{"formula": "monoclinic HfO2(001) hydroxylated to 7.6 bridged OH groups/nm²", "case": "surface O atom (bonded to 2 Hf, and to Ta of the adsorbate; 0.1 Å below the adsorbate-free surface's top heavy atom) beside the adsorbed product of the step O-H* + Ta(NMe2)5 → O-Ta(NMe2)4* + HNMe2, surface concentration Γ = 0.95 nm⁻²", "xc": "r²SCAN+rVV10", "remark": "the product may have lower forms", "bond distance R(O–Hf) [Å]": 2.06, "oxygen–tantalum bond distance to the adsorbate [Å]": 2.05}